{"compound": "InGaZnO4 (IGZO)", "space_group": "P2/m", "system": "platinum-for-gallium substitution, cation-ordered structure, total magnetic moment 1 μB for q = +2 and 0 μB for q = +1", "method": "DD-r2SCAN", "ΔQ (+2/+1) [amu^½ Å]": 2.97, "largest atom displacement on changing charge state, +2/+1 [angstrom]": 0.13}
{"compound": "silanol-terminated SiO2 (α-cristobalite, (101) face) with 4.9 single ≡Si–OH sites per nm²", "system": "surface O atom (bonded to H and Si, and to Al of the adsorbate; level with the adsorbate-free surface's top heavy atom) beside intact adsorbed Al(OiPr)3, θ = 0.61 nm⁻²", "method": "r2SCAN ΔSCF on r2SCAN+rVV10 geometries", "remark": "its lab check passed, but had no case like this", "binding energy Eb of the oxygen 1s level with respect to the vacuum level of the surface without adsorbates (calibrated to one measured line) [eV]": 539.84, "O 1s BE shift from the substrate signal [eV]": 1.87, "initial-state contribution to the O 1s core-level shift relative to the substrate peak [eV]": 1.63, "O 1s final-state shift vs. the substrate line [eV]": 0.24}